[optB86b-vdW] ordered Bi2Te2Se0.5S0.5 [P2/m, No. 10]: formation energy referenced to the R-3m phases of Bi2Te2Se and Bi2Te2S = 2.290 meV/atom